Calculated properties

crystal & space group & case & functional & remark & result \\
\hline
Sc4CSn2 & I4/mmm & (001) facet, 22.2 Å thick layer & HSE06 hybrid DFT & - & workfunction 3.47 eV \\
Cs4IrO4 & C2/m & (010) surface, 13.3 Å film & HSEsol & - & calculated VBM–CBM gap 1.81 eV \\
Hf2Ni2AlSb & I-42d & - & HSE06 hybrid DFT & - & elastic constant C44 84.17 GPa; ν_VRH 0.239; longitudinal wave velocity of the polycrystalline aggregate 5.148 km/s; aggregate shear-wave velocity V_S 3.015 km/s; Debye temperature (elastic) 381.0 K \\
CrTi2MoN4 & P3m1 & (11-20) facet, 4.2 Å thick layer & r2SCAN meta-GGA & doubtful: it includes the strain energy of another functional's geometry & surface energy 2.45 J/m2 \\